DFT results

## HfTaMoO₆ [P3̄1c]
r²SCAN+U results
theoretical least direct gap: 3.03 eV
theoretical band gap with spin-orbit coupling: 2.90 eV